Simulation summary

We ran rev-vdW-DF2 on the band of the antisymmetric deformation of CH3 bonded to Si (6 modes per cell) at the reacting site before the step O-SiMe3* + Sn(NMe2)4 → O-Sn(NMe2)3* + SiMe3(NMe2) (earlier: SiMe3(NMe2) binds at O-H and loses NMe2 as HNMe2) on OH-terminated α-cristobalite SiO2(101) with 4.9 single Si-OH groups per nm² (in-plane cell area of 1.6 nm²) (remark: not checked against measurements) and found that its out-of-plane IR intensity per cell is 9.2 km/mol.